Calculated properties

bare AlN(10-10), etch step *AlCl + HCl(g) → *AlCl-Cl + H (on 1 N), where Cl is shared with Al (HCl splitting its H-Cl bond; once the site has reacted with 1 HCl), 0.93 nm² cell
functional: HSE06-D3(BJ)//r2SCAN+rVV10
remark: the molecule first splits at other atoms; the saddle covers only a later part of the step
calculated E_g of the thin slab at the TS, surface states included: 3.47 eV

zinc-blende cadmium(II) telluride [F4̄3m, No. 216], Cd_Te center, in the q = 0 charge state
functional: DFT-r2SCAN
Cd Bader charge (one atom, 1.0 Å from the defect center): 0.38 e
Cd Bader charge (one atom, 1.9 Å from the defect center): 0.06 e
Cd Bader charge (one atom, 3.0 Å from the defect center): 0.40 e
Te Bader charge (one atom, 3.2 Å from the defect center): -0.60 e
⟨q_Bader⟩ over 2 Te atoms at 3.4 Å from the defect centre: -0.60 e
⟨q_Bader⟩ over 2 Cd atoms at 4.1 Å from the defect centre: 0.47 e